formula  system  method  remark  bond dissociation energy at 0 K [eV]
the gas-phase dissociation SnFBr2 → SnBr2 + F  -  PBE0-D3(BJ)//ωB97X-D3(BJ)  not checked against measurements  2.94
gas-phase dissociation SiH3(SiMe3) → SiH3 + SiMe3  -  ωB97M-V//ωB97X-D3(BJ)  not checked against measurements  3.41
SbO2Br → SbO2 + Br (gas phase)  -  r²SCAN-D4//ωB97X-D3(BJ)  not checked against measurements  2.10
reaction AlBr3(C2H4)(g) → AlBr3(g) + C2H4(g)  -  CCSD(T)//ωB97X-D3(BJ)  not checked against measurements  0.47
gas-phase dissociation BH2(SiMe3) → BH2 + SiMe3  -  CCSD(T)//ωB97X-D3(BJ)  not checked against measurements  3.72
gas-phase dissociation AlMe(SiH3) → AlMe + SiH3  -  ωB97M-V//ωB97X-D3(BJ)  not checked against measurements  1.32
PF2Cl → PF2 + Cl (gas phase)  -  ωB97M-V//ωB97X-D3(BJ)  not checked against measurements  3.75
the gas-phase dissociation GeCl3(OiPr) → GeCl2(OiPr) + Cl  -  r²SCAN-D4//ωB97X-D3(BJ)  not checked against measurements  3.77
TiI4 → TiI3 + I (gas phase)  -  ωB97M-V//ωB97X-D3(BJ)  not checked against measurements; unsure, as CCSD(T) disagrees  2.03
gas-phase dissociation NiMe2 → NiMe + CH3  -  r²SCAN-D4//ωB97X-D3(BJ)  not checked against measurements; a ground state's spin is unsure  1.93
gas-phase dissociation ZrCl3(OiPr) → ZrCl2(OiPr) + Cl  -  ωB97M-V//ωB97X-D3(BJ)  not checked against measurements  5.00
NbCl5(AsH3) → NbCl4(AsH3) + Cl (gas phase)  -  B2GP-PLYP-D3(BJ)//ωB97X-D3(BJ)  not checked against measurements  3.07
the gas-phase dissociation TiCl3(NC4H8) → TiCl2(NC4H8) + Cl  ligand: pyrrolidino  B2GP-PLYP-D3(BJ)//ωB97X-D3(BJ)  not checked against measurements  4.39
gas-phase dissociation SiMe2(vinyl) → SiMe(vinyl) + CH3  -  r²SCAN-D4//ωB97X-D3(BJ)  not checked against measurements  2.77
gas-phase dissociation Ge(OH)(hfac) → Ge(hfac) + OH  hfac: hexafluoroacetylacetonato  PBE0-D3(BJ)//ωB97X-D3(BJ)  not checked against measurements  3.64
CF2ClCF2Cl → CF2ClCFCl + F (gas phase)  parent molecule: 1,2-dichlorotetrafluoroethane  PBE0-D3(BJ)//ωB97X-D3(BJ)  not checked against measurements  4.74